DFT results

Within r2SCAN+rVV10, a shorted capacitor of polar (Pca21) Hf0.5Zr0.5O2 (001) between Ta-ended TaN(111) electrodes (8 cation planes thick, ordered alloy, rock-salt TaN strained to fit the film, abrupt single-domain model, polarization counted from cubic fluorite, with 1/2 O added for each outermost cation at its top interface, polarized toward the top interface, planes counted from the interface that the polarization points away from) (remark: not checked against measurements; an electrode reconstructed) is found to have a density of states at the Fermi level in cation plane 7 of 0.0077 per eV per cation and a density of states at the Fermi level in cation plane 8 of 0.11 per eV per cation. wurtzite Ga₀.₆₇Sc₀.₃₃N(0001) sandwiched between short-circuited B-terminated TiB₂(0001) electrodes (8 cation planes thick, ordered alloy with zigzag chains of the rarer cation, AlB2-type TiB2 strained to fit the film, single domain, planes counted from the interface that the polarization points away from) was studied in r2SCAN+rVV10 (remark: not checked against measurements; the electrode is strained by up to 5.3%; an electrode reconstructed; an interface reacted), where its density of states at the Fermi level in cation plane 7 equals 0.019 per eV per cation and its density of states at the Fermi level in cation plane 8 equals 0.056 per eV per cation.